low-density non-crystalline InGaZnO₄ (mass density 5.24 g/cm³), In atom (bonded to 5 O at 2.03 to 2.28 Å), quenched, defect-free, sample ID 6 by r2SCAN (remark: such values missed their lab check, which had only other elements; a learned potential made the glass) → ¹¹⁵In C_Q -387 MHz, asymmetry parameter of the nuclear quadrupole interaction 0.36